Computed values

We ran r2SCAN on NaCaSb (Pnma) and found that its ε_inf is 8.37.
We ran r2SCAN on BaGe2 (P4_332, No. 212) and found that its magnetization M is 0.0 μB per atom.
We ran a learned potential, quasi-harmonic to first order, on a structure that the potential relaxed and DFT didn't on V13OsSb2 (Fm-3) and found that its average linear thermal expansion coefficient at 300 K (machine-learning potential) is 8.0 ×10⁻⁶ K⁻¹, its MLIP-predicted mean CLTE, 300 K to 1000 K is 8.5 ×10⁻⁶ K⁻¹, its Grüneisen γ (300 K, ML potential) is 1.61, its constant-volume temperature derivative of pressure at 300 K from a machine-learned force field is 4.26 MPa/K, its linear thermal expansion coefficient along the a axis at 300 K from a machine-learning potential is 8.0 ×10⁻⁶ K⁻¹ and its linear thermal expansivity parallel to b at T = 300 K (machine-learned force field) is 8.0 ×10⁻⁶ K⁻¹.
When AgRbTe (P6_3/mmc, No. 194) is calculated with DD-RSH-CAM with spin-orbit coupling, the theoretical difference between the lowest direct and fundamental band gaps (E_dir − Eg) in DD-RSH-CAM is 0.00 eV.
We ran r2SCAN on F12HIr2Na5 (C2, No. 5) (spin-restricted) and found that its volumetric mass density is 4.69 g/cm3 and its atomization energy per atom is 3.89 eV atom⁻¹.
When CdRb2SiTe4 (C2, No. 5) is calculated with r2SCAN+rVV10, the cell volume per atom is 38 Å3/atom.
When BaPt2Zn3In6 (P6/mmm) is calculated with PBEsol, the electrical resistivity at 300 K is 23 micro-ohm cm.
When Sb2Se2Te (Pm, No. 6) is calculated with rev-vdW-DF2, the magnetization M is 0.0 μB per atom.
When KP3Rb (Fmmm, No. 69) is calculated with r2SCAN+rVV10 with independent particles and HSE06's gap, where absorption reaches 1 per μm, the optical absorption edge taken at α = 1 μm⁻¹ is 1.68 eV.
We ran r2SCAN+D4 on Br3CuI3Li5 (Cm, No. 8) and found that its theoretical energy band gap is 3.4 eV.
We ran r2SCAN on AgNa (Pm-3m, No. 221) and found that its ΔEf is 0.1 eV atom⁻¹.
When Ge2ScZr (Cmcm, No. 63) is calculated with a learned potential, quasi-harmonic to first order, on a structure that the potential relaxed and DFT didn't, the linear thermal expansion coefficient αc at 300 K calculated with a machine learning interatomic potential is 11.4 ×10⁻⁶ K⁻¹.
We ran HSE06 on Al2B3NO6 (P6_3mc, No. 186) and found that its theoretical smallest direct gap is 8.71 eV.
We ran r2SCAN, of the electrons alone, at long wavelengths on K2NiTe2 (Immm, No. 71) and found that its birefringence δ is 1.212 and its refractive index is 2.600.
When Au3K2Tl (Pmma, No. 51) is calculated with a sum over the Fermi surface (r2SCAN on LDA's structure, without spin-orbit coupling), the ρ × λ (worst-case axis) is 97.2 10⁻¹⁶ Ω m² and the transport spin polarisation Pt (negative for minority spin) is 0.0 %.
We ran r2SCAN+rVV10 on ordered In0.5Ga0.5S (P-1, No. 2) and found that its volumetric mass density is 4.56 g/cm3, its decomposition energy (negative if stable) is 82 meV/atom and its atomization energy per atom is 3.62 eV atom⁻¹.
When Zr7B10N2 (R-3m) is calculated with r2SCAN, the cell volume per atom is 11 Å3/atom.
We ran r2SCAN on Rb2NaGaF6 (Fm-3m) and found that its cell volume per atom is 15 Å3/atom.
We ran r2SCAN+rVV10, averaged at 300 K on ordered Na0.5Li0.5BaSb (Pmma, No. 51) and found that its avg. mh* is 0.28 m0.
We ran r2SCAN on Ho2CF2 (P-3m1) and found that its shear modulus μ is 81 GPa and its elastic modulus is 201 GPa.
When AlF5Pb (P2_1/m, No. 11) is calculated with r2SCAN, the ΔEf is -3.3 eV atom⁻¹.
We ran r2SCAN+rVV10 on TbZrSb (I4/mmm) and found that its ΔEf is -1.0 eV atom⁻¹.
We ran r2SCAN+rVV10 on CaIn2Te3 (Immm, No. 71) and found that its magnetization M is 0.0 μB per atom.
When Li2AuGe (F-43m) is calculated with PBEsol, the ω_log is 11.9 meV, the λL (clean limit) is 35 nm, the superconducting coherence length in the clean limit is 1493 nm and the λ⟨ω²⟩ is 198 meV².